Formula & Symmetry & Theory & Modulus of elasticity in shear [GPa] & E [GPa] & measured \\
\hline
Mg$_3$MnO$_4$ & I4/mmm & r²SCAN+U & 111 & 271 & - \\
TiPtB & P$\bar{3}$m1 & DFT-r2SCAN & 111 & 284 & - \\
BaGa$_2$Se$_4$ & I422 & r²SCAN+rVV10 & 20 & 49 & - \\
Na$_6$CrO$_4$(O$_2$)$_2$ & Pmn2$_1$ & DFT-r2SCAN & 24 & 62 & - \\
Ti$_2$Si & Pnma & DFT-r2SCAN & 75 & 190 & - \\
Li$_2$VCl$_6$ & R$\bar{3}$ & r²SCAN+rVV10 & 12 & 30 & - \\
MgB$_2$C$_2$ & Cmce & DFT-PBEsol & 106 & 262 & - \\
ZnBe3Te4 & P3m1 & r²SCAN+rVV10 & 36 & 90 & - \\
Zn$_3$Sn$_2$O$_7$ & Cmc2$_1$ & DFT-r2SCAN & 79 & 208 & - \\
ZnBe$_4$PoTe$_4$ & R3m & r²SCAN+rVV10 & 36 & 88 & - \\
LiCaLuMg3N4 & Pm & DFT-r2SCAN & 94 & 225 & - \\
CaRhPd$_6$ & P6$_3$/mmc & DFT-r2SCAN & 54 & 144 & - \\
AgInSnSe$_2$S$_2$ & Imma & DFT-r2SCAN & 22 & 59 & - \\
CdS & R-3 & r²SCAN+rVV10 & 11 & 31 & CdS (hexagonal, P63mc): shear modulus 15 GPa (293 K, polycrystal average from single-crystal data), Young's modulus 42 GPa (293 K, polycrystal average from single-crystal data) \\
CaPtGa$_2$ & Cmcm & DFT-r2SCAN & 35 & 90 & - \\
CdZn$_2$Sn$_3$N$_6$ & Pna2$_1$ & r²SCAN+rVV10 & 62 & 163 & - \\
Mn$_5$Pt$_5$Sb$_4$ & I$\bar{4}$ & DFT-r2SCAN & 22 & 62 & - \\
Y$_3$MoO$_6$ & R$\bar{3}$ & r²SCAN+U & 61 & 162 & - \\
AlP (aluminum monophosphide) & P$\bar{3}$m1 & r²SCAN+rVV10 & 22 & 56 & - \\
RaTa$_2$Se$_4$ & Pbcm & r²SCAN+rVV10 & 34 & 88 & - \\
Sr$_4$HfIr$_2$TaO$_{12}$ & P$\bar{1}$ & DFT-r2SCAN & 72 & 191 & - \\
KAgCO3 & Ibca & DFT-r2SCAN & 17 & 45 & - \\
Ba$_3$PO$_2$N$_2$H & P2$_1$/c & DFT-r2SCAN & 36 & 91 & - \\
Sm$_3$Si$_6$N$_{11}$ & P4bm & DFT-r2SCAN & 107 & 262 & - \\